Calculated properties

| compound | space group | case | functional | phononic part of the thermal conductivity for heat flow along the crystallographic a axis [W m-1 K-1] | κ<sub>ph</sub> ∥ b [W m-1 K-1] | lattice thermal conductivity along [001] [W m-1 K-1] |
|---|---|---|---|---|---|---|
| Cd<sub>2</sub>Te<sub>3</sub>Zn | Cc | evaluated at temperature T = 300 K | r2SCAN+rVV10 | 4.3 | 3.9 | 3.9 |